1. monoclinic HfO2 in P21/c, Si on Hf's site next to Si on Hf's site, charge +1, spin 1/2, about C1 symmetry, nucleus: O with 3 Hf at 2.06 to 2.18 Å, 2.56 Å from the atom with the most spin: HSE isotropic ¹⁷O HFCC -5.08 MHz, A_dip(¹⁷O) (A∥ = A_iso + 2A_dip) -2.35 MHz, ¹⁷O CQ -1.00 MHz, quadrupolar asymmetry parameter ηQ 0.79, local spin population from Voronoi analysis 0.012 electrons, spin-up minus spin-down s occupation in the atom's PAW sphere 0.001 electrons